When P on the Ge site (P_Ge) (next to 3 Si and 1 Sn) in Ge3 Si2 Sn1 (P3m1) (with 16.7% phosphorus) is calculated with DFT-r2SCAN (remark: doubtful: the average over energy may be far from the value at the Fermi level itself, and can even change the other way), the density of states within about 0.4 eV of the Fermi level is 0.144 states/eV per atom.
When Au5 Sr1 (P6/mmm) is calculated with DFT-PBEsol, the density of states within about 0.4 eV of the Fermi level is 0.351 states/eV per atom.